* amorphous InGaZnO4, In atom (bonded to 6 O at 2.10 to 2.27 Å), defect-free, quenched sample 6: LAK on r2SCAN geometries (remark: such values missed their lab check, which had only other elements; a learned potential made the glass) quadrupole coupling C_Q of ¹¹⁵In -157 MHz